When Hf$_2$ZrAlN in #36 is calculated with r²SCAN, the crystallographic density D$_x$ is 9.601 g/cm³, the average nearest-neighbor distance is 2.367 Å, the unit-cell parameter a is 3.332 Å, the lattice constant b is 11.45 Å, the lattice constant c is 8.871 Å and the average distance from Hf to its 2 nearest neighbors is 2.247 Å.
When BaNi$_3$(11$\bar{2}$0) in #194 (10.2 Å film) is calculated with HSE06, the work function Φ is 2.70 eV.
We ran PBEsol on a neutral V$_\text{O}$ center in Sr$_3$MgO in #221 (40-atom cell, from the pure elements) (remark: doubtful) and found that its E$_f$ is 5.85 eV.
We ran HSE06 on alpha-ThCl$_4$(100) (9.7 Å film) and found that its calculated direct band gap is 5.667 eV.
When Pt2Fe2NiSi2 in Cm is calculated with PBEsol+DMFT, the calculated band-gap energy is 0.00 eV.
We ran PBEsol+SOC on the (110) surface of CoPt4 in I4/m (4.3 Å film) and found that its surface energy γ is 2.51 J/m^2.
We ran MACE-MPA-0 (machine-learned potential) on HfZrAg(110) in #123 (9.0 Å film) and found that its surface energy γ is 1.56 J/m^2.
We ran HSE06 on MgBe$_2$N$_2$(10$\bar{1}$1) in #164 (6.8 Å film) and found that its calculated direct band gap is 3.745 eV.
We ran TM on a Pt$_\text{Au}$ center (site 1 of 2) in AuIn$_2$ in #157 (1 in 9) and found that its density of electronic states g(E) within roughly 0.4 eV on either side of the Fermi level is 0.413 states/eV per atom.
We ran GFN1-xTB (tight binding) on Nb$_5$PdSe$_8$ in #1 (close pair) and found that its density of electronic states g(E) within roughly 0.4 eV on either side of the Fermi level is 1.133 states/eV per atom.
When a neutral Te-on-Sb antisite (site 4 of 4) in Sb4SeTe5 in Imm2 (30-atom cell) is calculated with HSE06 (remark: doubtful: the cells may differ in a second way, such as a distortion that only some of them made, so their differences needn't come from the stated change), the density of electronic states g(E) within roughly 0.4 eV on either side of the Fermi level is 0.435 states/eV per atom.
We ran PBEsol on scheelite-type CsTcO$_4$(001) in #88 (3.5 Å film) and found that its surface energy γ is 0.11 J/m^2.
We ran PBEsol on an In$_\text{Au}$ center in Pd$_9$Au$_2$Ag in #123 (12.5% In) and found that its density of electronic states g(E) within roughly 0.4 eV on either side of the Fermi level is 1.153 states/eV per atom.
When ZrNbMo in #74 is calculated with r²SCAN, the ΔH$_f$ is -0.08 eV atom⁻¹.
We ran r²SCAN+rVV10 on MnAu$_2$Ag$_6$(100) in #12 (11.7 Å film) and found that its surface energy γ is 1.40 J/m^2.
We ran HISS on As substituting for W in 2H-WTe2 in P63/mmc (1 in 8) and found that its calculated energy separation between the highest filled and lowest empty states is 0.000 eV.